Calculated properties

compound; space group; case; theory; remark; result; measured
CoNi3; No. 187; -; SevenNet-0 (machine-learned potential); -; heat of formation 0.04 eV/atom; -
Pt9Pd2Au; No. 123; -; PBEsol; -; density of states within about 0.4 eV of the Fermi energy 1.428 states/eV per atom; -
RbVO3(010) surface; No. 57; 5.7 Å thick; mBEEF; doubtful: it includes the strain energy of another functional's geometry; specific surface energy 0.25 J m⁻²; -
MgNb2Ir2; P4/mbm; -; r2SCAN; -; "a 7.647 Å; lattice parameter c 2.958 Å; density 11.42 g/cc; mean nearest-neighbour distance 2.724 Å; separation of the closest pair of atoms 2.666 Å"; -
Sc6Au5Ga(010) surface; No. 65; 21.4 Å thick; vdW-DF3-opt1; -; workfunction 3.95 eV; -
BaCaZn2Sn2; No. 44; -; optB88-vdW; -; density of states within about 0.4 eV of the Fermi energy 0.280 states/eV per atom; -
monoclinic Cu2SiS3; No. 9; gallium substitutional on silicon, sublattice concentration 1/6; r2SCAN+D4; doubtful: it includes the strain energy of another functional's geometry; energy of substitution -0.22 eV; -
AuGaS2; No. 9; -; r2SCAN; -; calculated bandgap 1.71 eV; -
SrCu3Si2; P63/mmc; (10-10) surface, 3.5 Å film; HSE06; -; calculated bandgap 0.00 eV; -
Lu3TlC; Pm-3m; Cl substituting for C, 1 in 8; TM; -; density of states within about 0.4 eV of the Fermi energy 0.289 states/eV per atom; -
Ag3BiSe4; No. 31; arsenic substitutional on selenium (site 1 of 3), sublattice concentration 1/16; LDA; doubtful: it includes the strain energy of another functional's geometry; energy of substitution 0.60 eV; -
Rb3Mn2Br7(001) surface; No. 139; 13.6 Å thick; PET-OMat-S (machine-learned potential); not the ground state; specific surface energy 0.06 J m⁻²; -
VWIr2; No. 123; neutral interstitial helium, supercell of 32 atoms; vdW-DF3-opt1; -; density of states within about 0.4 eV of the Fermi energy 0.757 states/eV per atom; -
Ag5In2Sn; No. 47; zinc substitutional on indium, 12.5% Zn doping; PBEsol; -; density of states within about 0.4 eV of the Fermi energy 0.305 states/eV per atom; -
ζ′-Au5Sn; -; manganese substitutional on gold (next to 9 Au and 3 Sn), sublattice concentration 1/20; HSE06; doubtful; "density of states within about 0.4 eV of the Fermi energy 0.210 states/eV per atom; net spin magnetic moment per cell 4.986 μ_B"; -
Tl3Al3Se4Te2; Cm; -; evGW@r2SCAN; -; calculated bandgap 0.69 eV; -
Nb2V3Al(10-10) surface; No. 194; 4.2 Å thick; SG4; -; workfunction 3.53 eV; -
BaTiO3; Amm2; Au substituting for Ti, 1 in 6; HSE06; doubtful; calculated width of the largest electronic gap close to EF 1.790 eV; undoped BaTiO3 (tetragonal perovskite): band gap 3.2 eV (approximate value)
ordered Sc2Te1.75Se1.25; No. 1; -; HSE06; -; calculated bandgap 0.93 eV; -
Hf4O; No. 221; titanium substitutional on hafnium (14-fold site), sublattice concentration 1/32; SevenNet-0 (machine-learned potential); -; energy of substitution -0.12 eV; -
Zn2Al2InMnS8; No. 12; -; PET-OMat-S (machine-learned potential); -; "vt (polycrystal) 3.089 km/s; θD^el 383.2 K"; -
Hf2TiTe6; No. 148; neutral hafnium-on-titanium antisite, supercell of 36 atoms; r2SCAN+D3(BJ); -; density of states within about 0.4 eV of the Fermi energy 0.311 states/eV per atom; -
Ruddlesden-Popper Sr3Mn2O7; -; neutral manganese vacancy, supercell of 48 atoms; r2SCAN; not the ground state; "average outward breathing displacement of the defect's nearest neighbours 0.203 Å; largest displacement of a host atom 0.290 Å"; -
stannite Cu2FeSnS4(100) surface; -; 13.5 Å thick; r2SCAN; not the ground state; calculated bandgap 0.00 eV; bulk Cu2FeSnS4 (I-42m): band gap 1.5 eV